Simulation summary

formula, space group, case, functional, remark, solution energy (against bulk Ru) [eV]
hexagonal molybdenum phosphide (MoP), #187, Ru_i, optB86b-vdW on r2SCAN geometries, not checked against measurements, 5.47